{"formula": "InGaZnO4 (R3m) with Hf on 25% of the Zn sites (3.1×10²¹ cm⁻³)", "case": "crystal with Ga and Zn in separate layers, periodic array of neutral dopants, at the undoped r2SCAN lattice, site symmetry 3m", "xc": "r²SCAN", "remark": "not checked against measurements", "mean radius R1 of the first coordination shell of Hf [angstrom]": 2.028, "distance from Hf to its closest neighboring atom [angstrom]": 1.962, "maximum Hf–ligand bond length [angstrom]": 2.283, "displacement of the Hf atom from its ideal lattice site [angstrom]": 0.06, "mean undoped-host bond length at the substitution site [angstrom]": 1.987}
{"formula": "P42/mnm phase of SnO₂ in which hafnium substitutes for 3.12% of the tin atoms (8.6×10²⁰ dopants per cm³)", "case": "periodic array of neutral dopants, at the undoped r2SCAN lattice, site symmetry mmm", "xc": "r²SCAN", "remark": "not checked against measurements", "mean radius R1 of the first coordination shell of Hf [angstrom]": 2.071, "distance from Hf to its closest neighboring atom [angstrom]": 2.068, "maximum Hf–ligand bond length [angstrom]": 2.072, "displacement of the Hf atom from its ideal lattice site [angstrom]": 0.00, "mean undoped-host bond length at the substitution site [angstrom]": 2.064}